Computed values

## amorphous SiO2 with 4.1 Si-CH3 per nm², bis(ethylbenzene)molybdenum adsorbed, 1.45 nm² cell
ωB97M-V//r2SCAN+rVV10 results
remark: not checked against measurements; one patch of a glass that a learned potential made; the slab may have a lower form
molecular ΔE_ads (negative for binding): -0.85 eV